Calculated properties

| formula | symmetry | system | method | remark | result |
|---|---|---|---|---|---|
| KGaSe<sub>2</sub> | I-42d | - | DFT-PBEsol | - | second-order elastic constant C<sub>44</sub> 13.37 GPa |
| Sn<sub>6</sub>SSe<sub>3</sub>Te<sub>2</sub> | Pmm2 | - | DFT-PBEsol | - | enthalpy of formation -0.4 eV/atom |
| CdZrIrNi | F-43m | - | SevenNet-l3i5 (machine-learned potential) | - | V/N 17 A^3/atom |
| In2AlAs2Sb | Imm2 | - | PET-OMat-S (machine-learned potential) | - | bulk elastic modulus 48 GPa |
| sodium hexafluorozirconate(IV) | P-62m | - | RPA@r²SCAN | - | enthalpy of formation -3.5 eV/atom |
| InGa<sub>2</sub>TeSe<sub>2</sub> | P3m1 | (0001) plane strained biaxially by +1.2% | r²SCAN+D3(BJ) | - | minimum optical phonon frequency ω<sub>min</sub> at the Γ point (imaginary modes negative) 15.18 cm-1 |
| ZrFeRhGa | F-43m | external pressure of 3 GPa | PET-OMAD-S (machine-learned potential) | without LO-TO splitting | highest optical phonon frequency at Γ 231 cm-1 |
| Sr<sub>3</sub>In<sub>4</sub> | Immm | - | DFT-r2SCAN | without LO-TO splitting | highest optical phonon frequency at Γ 164 cm-1 |